LAK on r²SCAN geometries gives an O atom (bonded to 2 In and 1 Ga; 2.04 Å from the defect) at interstitial H (charge -1; as a hydroxyl; nearest metals Ga at 2.4 Å, In at 2.8 Å, In at 2.9 Å, In at 3.1 Å and Ga at 3.1 Å) in amorphous In-Ga-Zn oxide (In:Ga:Zn = 3:2:1) (remark: such values missed their lab check; a learned potential made the glass; metals trap two of the electrons, and in HSE06 such forms are almost never as stable as charge +1; includes a lasting rearrangement of the glass) a nuclear quadrupole coupling constant C_Q of ¹⁷O of 4.70 MHz.
r²SCAN+rVV10 gives magnesium-doped Hf0.5Zr0.5O2 in the polar Pca2_1 phase, Mg on 3.12% of cation sites with compensating V_O on 1.56% of O sites (coherently strained (111) film, -3% biaxial, disorder represented by one Zr16Hf15MgO63 quasirandom cell, single ferroelectric domain, 1-axis long, 3-axis parallel to the fluorite-referenced polarization) (remark: not checked against measurements) a piezoelectric coefficient e33 of -2.23 C m⁻², a piezoelectric coefficient e31 of -0.95 C m⁻², a piezoelectric coefficient e32 of -1.87 C m⁻², a piezoelectric coefficient e15 of -0.13 C m⁻² and a piezoelectric coefficient e24 of 0.77 C m⁻².
PBEsol gives diffusion of interstitial In in baddeleyite-type hafnium oxide (path: the lowest for long-range travel within one plane, charge +1) (remark: a rival form or path lies close; not checked against measurements) a volume of migration, defined as +∂Em/∂p of 3.8 Å³, a rate of change of the diffusion barrier with equibiaxial tensile strain in the (001) plane of -170 meV/% and a strain derivative of the migration barrier for uniaxial stress along [100] (tensile strain positive) of -45 meV/%.
PBEsol ΔSCF on r²SCAN+rVV10 geometries gives an O atom (in CO2; bonded to C) of reacted CO2 (turned into C2H3O2 (with CH3 from the slab, on Si)) on (101) surface of α-cristobalite SiO2 with Si-CH3 groups at a coverage of 4.9 nm⁻² (adsorption density 0.61 nm⁻²) (remark: not checked against measurements; other products may be lower) an O 1s binding energy shift relative to O bonded to C in gas-phase CO2 of -4.40 eV.